DFT results

Formula, Theory, Remark, Transition-state Mo–C bond length for the bond being broken [Å], "Imaginary frequency of the transition state (magnitude, rigid slab) [cm-1]", net Bader charge of the adsorbate at the transition state [e], Zero-point energy contribution to the forward activation barrier [eV]
"transfer of the CH3C(CH2)(CH3)N ligand from adsorbed Mo(CH3C(CH2)(CH3)N) to the Mo(110) surface, giving Mo* and CH3C(CH2)(CH3)N*", rev-vdW-DF2, an earlier saddle may be higher, 2.94, 108, -1.25, -0.01
reaction MoH2(cyclo[CCHCHCHCH])(Cp)* → MoH2(Cp)* + cyclo[CCHCHCHCH]* on Si-terminated Mo3Si(110), rev-vdW-DF2, -, 3.23, 117, -1.11, -0.05